Crystal  Space group  Functional  Lowest optical phonon at Γ (negative if imaginary) by r2SCAN [cm⁻¹]  Highest phonon at Γ without the LO shift by r2SCAN [cm⁻¹]  Lowest phonon among the waves that double the cell (negative if imaginary) by r2SCAN [cm⁻¹]  Top of the phonon spectrum by r2SCAN [cm⁻¹]
KNbTeO₆  Ima2  r²SCAN, harmonic  -9  920  19  933